{"formula": "CdTiO3", "sg": "Pmc21", "case": "neutral O vacancy (site 3 of 4), 40-atom cell", "xc": "r²SCAN", "average outward breathing displacement of the defect's nearest neighbours [angstrom]": -0.181, "largest host-atom relaxation distance [angstrom]": 0.736}
{"formula": "hexagonal TaIrRh", "sg": "P6₃/mmc", "case": "neutral Rh vacancy, 36 atoms per supercell", "xc": "r²SCAN", "average outward breathing displacement of the defect's nearest neighbours [angstrom]": -0.109, "largest host-atom relaxation distance [angstrom]": 0.284}
{"formula": "tetragonal TaAu₅", "sg": "P4/mmm", "case": "neutral Au vacancy (site 2 of 3), 24 atoms per supercell", "xc": "r²SCAN", "average outward breathing displacement of the defect's nearest neighbours [angstrom]": -0.033, "largest host-atom relaxation distance [angstrom]": 0.070}
{"formula": "tetragonal YIrInGa₄", "sg": "P4/mmm", "case": "neutral Ir vacancy, 28 atoms per supercell", "xc": "r²SCAN", "average outward breathing displacement of the defect's nearest neighbours [angstrom]": -0.103, "largest host-atom relaxation distance [angstrom]": 0.105}